Calculated properties

Compound, System, Method, Remark, Result
reaction Pt(MeCp)(CH2)(CH3)2* → Pt(MeCp)(CH3)2* + CH2* on Si-terminated PtSi(011) (axes b < a < c), -, rev-vdW-DF2, this method puts whole depositions too far uphill, energy of reaction with all species adsorbed separately -0.17 eV
organosilicate glass (SiCOH) with one methyl group to each Si (modelled as Si22C22O33H66), "reaction Si-O + NH3 → Si-NH2 + H-O of one molecule with one Si-O bond, at one 1.63 Å bond picked as typical, with the attacked Si bonded to 3 O and 1 C, and the leaving O to 2 Si at an angle of 133° to the bond", transition-state theory on r2SCAN+rVV10, not checked against measurements; the glass is a bond-switching model; no tunnelling or back reaction, decadic logarithm of the kinetic prefactor in s⁻¹ with the zero-point vibrational term at 25 °C 11.6; log10 of the first-order rate constant in s⁻¹ at 400 °C for a molecule adjacent to the bond -1.1; log10(r/s⁻¹) for the per-bond rate r at 400 °C and an equilibrium gas pressure of 1 bar -7.0; decadic logarithm of the kinetic prefactor in s⁻¹ with the zero-point vibrational term at 400 °C 11.3; log10 of the first-order rate constant in s⁻¹ at 900 °C for a molecule adjacent to the bond 4.0; log10(r/s⁻¹) for the per-bond rate r at 900 °C and an equilibrium gas pressure of 1 bar -1.8